DFT results

zinc-blende GaP (space group F-43m), interstitial As, charge -1
functional: HSE06
remark: from a small supercell, whose images affect the defect strongly
3rd shortest As–Ga interatomic distance: 2.84 Å
k_stretch(As–Ga) for the 3rd nearest Ga: 1.7 eV/Å²
d(As–P) for the 2nd closest P atom: 2.96 Å
radial As–P force constant k_r (2nd closest neighbouring P atom): 1.8 eV/Å²